Q: What does r2SCAN+rVV10 give for the reaction BuSH → SBu* + H* (by S-H scission; BuSH = butanethiol) on bare NiAl(110) (0.92 nm² cell) (remark: an unconfirmed saddle)?
A: The dTS(S–H) of the bond cleaved in the reaction is 1.51 Å and the lower bound on ν_imag of the transition state is 43 cm^-1.